With DFT (r2SCAN), we obtain for a (100)-oriented surface of monoclinic Ta2Ga5Al [#4] (remark: on (100), next to Ta) a r2SCAN CH4(g) dissociative chemisorption barrier of 0.70 eV, a dissociation barrier of adsorbed CH4 (r2SCAN) of 0.82 eV and a transition-state (TS) energy for CH4 splitting at the r2SCAN level of 0.70 eV.
With DFT (r2SCAN), we obtain for a (101)-oriented surface of tetragonal HfNi12In2Ga13 [#119] (remark: on the Ni side of (101), C next to Ni, H to Ga and Ni) a r2SCAN CH4(g) dissociative chemisorption barrier of 1.23 eV, a dissociation barrier of adsorbed CH4 (r2SCAN) of 1.37 eV and a transition-state (TS) energy for CH4 splitting at the r2SCAN level of 1.23 eV.
With DFT (r2SCAN), we obtain for a (10-12)-oriented surface of hexagonal AcBeGe [#194] (remark: on (10−12), C next to Ac, H to Ac and Be) a r2SCAN CH4(g) dissociative chemisorption barrier of 0.56 eV, a dissociation barrier of adsorbed CH4 (r2SCAN) of 0.81 eV, a transition-state (TS) energy for CH4 splitting at the r2SCAN level of 0.56 eV and a dissociative chemisorption energy of CH4 with fragments on neighbouring sites at the r²SCAN level of -0.34 eV.
With DFT (r2SCAN), we obtain for a (201)-oriented surface of monoclinic LaMgAl3C2N2 [#12] (remark: on (201), C next to La, H to La and N) a r2SCAN CH4(g) dissociative chemisorption barrier of 0.51 eV, a dissociation barrier of adsorbed CH4 (r2SCAN) of 0.69 eV and a transition-state (TS) energy for CH4 splitting at the r2SCAN level of 0.51 eV.